Computed values

Ir₂O₂F₃, (001) slab, about 11 Å thick, orientation given in the ordered crystal's axes, with bromine in place of the outermost fluorine by DFT (PBEsol) (remark: doubtful) → largest local magnetic moment (spin contribution) 0.449 μB
KH₂MnPO₅ (space group Pmn2₁), (100)-oriented surface, d_slab = 11.3 Å by DFT (r2SCAN) (remark: not the ground state) → largest local magnetic moment (spin contribution) 4.562 μB
Rb₂NaMnO₄ (rubidium sodium manganese oxide) (space group P2₁/m), (010)-oriented surface, d_slab = 14.9 Å by HSEsol → largest local magnetic moment (spin contribution) 1.633 μB
Np-Al compound NpAl₂ (space group Fd-3m), neutral nitrogen at an interstitial site, cell size N_atoms = 24 by DFT (PBEsol) (remark: doubtful) → largest local magnetic moment (spin contribution) 2.679 μB
2H-silver nickel oxide (space group P6₃/mmc), neutral vacant oxygen site, cell size N_atoms = 32 by hybrid DFT (HSE06) (remark: doubtful: the cells may differ in a second way, such as a distortion that only some of them made, so their differences needn't come from the stated change) → largest local magnetic moment (spin contribution) 1.703 μB
Cs₂SnCl₂I₂ (space group I4/mmm), neutral tin on the iodine site, cell size N_atoms = 35 by DFT (r2SCAN) (remark: doubtful) → largest local magnetic moment (spin contribution) 0.868 μB
monoclinic AlNbO4 (space group C2/m), Ir substituting for Nb, 16.7% Ir by DFT (PBEsol) (remark: doubtful: differences from other cells or methods may come from unequal k-meshes, smearings or other settings) → largest local magnetic moment (spin contribution) 0.767 μB
K₂CuVS₄ (potassium copper vanadium sulfide) (space group Fddd), (100)-oriented surface, d_slab = 4.0 Å by DFT (PBEsol) → largest local magnetic moment (spin contribution) 2.100 μB